Simulation summary

(110)-oriented zincblende SiGe surface (space group F-43m), 7.8-Å-thick slab passivated with hydrogen by DFT-PBE (remark: doubtful: it includes the strain energy of another functional's geometry) => excess energy per unit surface area vs. the bulk and free H2 molecules 0.227 J m-2
4H-Ge (space group P63/mmc), (0001) surface, 13.1 Å film, hydrogen-capped by PET-OMAD-S (machine-learned potential) => excess energy per unit surface area vs. the bulk and free H2 molecules 0.272 J m-2